DFT results

formula, space group, case, method, remark, result
I1 Mo1 P1, "P63mc, #186", "sheet, 1-layer", DFT (r2SCAN), doubtful, electron work function 3.39 eV
LaYAl2O6, R32, "neutral La vacancy, 40-atom cell", DFT (PBE), -, mean outward NN displacement Δr around the defect 0.073 angstrom; maximum displacement of a host atom from its unrelaxed position 0.095 angstrom